rhombohedral AgNi$_3$Si$_6$ (R$\bar{3}$m, no. 166) was studied in r²SCAN (remark: metallic, and in good metals electrons carry most of the heat), where its ratio of bulk to shear moduli (K/G) equals 2.13, its longitudinal sound velocity v$_L$ equals 6.62 km s⁻¹, its transverse acoustic velocity equals 3.56 km s⁻¹, its Debye-averaged speed of sound equals 3.97 km s⁻¹, its characteristic Debye temperature Θ equals 493 K and its κ$_{ph}$,min equals 1.3 W/(m·K).
trigonal N$_2$STh$_2$ (P$\bar{3}$m1, no. 164) was studied in r²SCAN, where its ratio of bulk to shear moduli (K/G) equals 1.97, its longitudinal sound velocity v$_L$ equals 4.92 km s⁻¹, its transverse acoustic velocity equals 2.71 km s⁻¹, its Debye-averaged speed of sound equals 3.02 km s⁻¹, its characteristic Debye temperature Θ equals 334 K and its κ$_{ph}$,min equals 0.80 W/(m·K).